Ba2O6SnTi (space group Fm-3m, no. 225) (at 6 GPa) was studied in PBEsol, where its volume equals 12.9 Å³/atom.